{"formula": "Au₃Pd₄YO₁₂", "sg": "Im-3", "case": "Au-197 Moessbauer spectrometry", "xc": "r2SCAN meta-GGA", "quadrupole splitting (Au) [mm/s]": -1.67, "field gradient Vzz (Au) [×10²¹ V/m²]": -15.2, "field gradient's asymmetry (Au)": 0.48}
{"formula": "Sr4Cu3Au", "sg": "Pmm2", "case": "197Au Mössbauer spectrum", "xc": "r2SCAN meta-GGA", "quadrupole splitting (Au) [mm/s]": 1.75, "field gradient Vzz (Au) [×10²¹ V/m²]": 15.6, "field gradient's asymmetry (Au)": 0.59}
{"formula": "IrRh₂Ni", "sg": "Pmmm", "case": "Ir-193 Moessbauer spectrometry", "xc": "r2SCAN meta-GGA", "quadrupole splitting (Ir) [mm/s]": -0.30, "field gradient Vzz (Ir) [×10²¹ V/m²]": -1.86, "field gradient's asymmetry (Ir)": 0.46}
{"formula": "Sr2AuAl4Si3", "sg": "P-4m2", "case": "197Au Mössbauer spectrum", "xc": "r2SCAN meta-GGA", "quadrupole splitting (Au) [mm/s]": -2.52, "field gradient Vzz (Au) [×10²¹ V/m²]": -23.8, "field gradient's asymmetry (Au)": 0.00}
{"formula": "GaAuSr", "sg": "Imm2", "case": "Au-197 Moessbauer spectrometry", "xc": "r2SCAN meta-GGA", "quadrupole splitting (Au) [mm/s]": 3.50, "field gradient Vzz (Au) [×10²¹ V/m²]": 32.9, "field gradient's asymmetry (Au)": 0.08}
{"formula": "Au₄Pd₂Sr", "sg": "I4/mmm", "case": "Au-197 Moessbauer spectrometry", "xc": "r2SCAN meta-GGA", "quadrupole splitting (Au) [mm/s]": 2.37, "field gradient Vzz (Au) [×10²¹ V/m²]": 20.3, "field gradient's asymmetry (Au)": 0.79}
{"formula": "Zr2IrPt5", "sg": "Pbam", "case": "193Ir Mössbauer spectrum", "xc": "r2SCAN meta-GGA", "quadrupole splitting (Ir) [mm/s]": -0.85, "field gradient Vzz (Ir) [×10²¹ V/m²]": -5.41, "field gradient's asymmetry (Ir)": 0.38}
{"formula": "SrIrSiN", "sg": "P4/nmm", "case": "193Ir Mössbauer spectrum", "xc": "r2SCAN meta-GGA", "quadrupole splitting (Ir) [mm/s]": 4.98, "field gradient Vzz (Ir) [×10²¹ V/m²]": 32.3, "field gradient's asymmetry (Ir)": 0.00}